- InO3Sb, In-site Ge (Ge_In) in a sheet, sublattice concentration 1/6: WC substitutional energy 1.61 eV
- V2W [Fd-3m, no. 227]: HSE06 Poisson's ratio (Hill) 0.323
- AlCo6Ta [P-6m2, no. 187], neutral antisite Ta on the Co sublattice (Ta_Co) (site 1 of 2), 24-atom host supercell, chemical potentials taken from the elemental phases: PBEsol E_form 0.33 eV
- Ir3PtSi4Zr2 [P-4m2, no. 115], neutral Ir vacancy defect (Vac_Ir) (5-fold site), 40-atom host supercell, chemical potentials taken from the elemental phases: r2SCAN E_form 2.74 eV
- scheelite zirconium germanate, Ge-site Sc (Sc_Ge), sublattice concentration 1/8: HSE06 (remark: doubtful: the run may have ended in a false, metastable or unconverged electronic or spin state) calculated max. energy gap near EF 5.256 eV, calculated HOMO-LUMO gap 0.000 eV, largest local magnetic moment (spin contribution) 0.127 μB
- ordered Sc0.125In0.125Al0.75N [P3m1, no. 156], neutral N vacancy defect (Vac_N) (site 1 of 8), 64-atom host supercell, chemical potentials taken from the elemental phases: LDA (remark: doubtful: it includes the strain energy of another functional's geometry) E_form 6.11 eV
- CV3(010) [Cmcm, no. 63], film thickness 12.6 Å: HISS work function φ 4.13 eV
- Nb4Co5Ni3 [Pm]: r2SCAN (remark: doubtful: it includes the strain energy of another functional's geometry) formation energy -0.06 eV per atom